C24H22Br6N4O2Pt (space group P-1, no. 2)
functional: r2SCAN with spin–orbit coupling
magnitude of the valence-band spin splitting: 0.00 meV
k-linear spin-splitting coefficient of the valence band: 0.00 eV Å
conduction-band spin splitting Δc: 0.00 meV
conduction-band spin-splitting coefficient α: 0.00 eV Å

CaMgNbO4F (space group C2/c, no. 15)
functional: r2SCAN with spin–orbit coupling
magnitude of the valence-band spin splitting: 0.00 meV
k-linear spin-splitting coefficient of the valence band: 0.00 eV Å
conduction-band spin splitting Δc: 0.00 meV
conduction-band spin-splitting coefficient α: 0.00 eV Å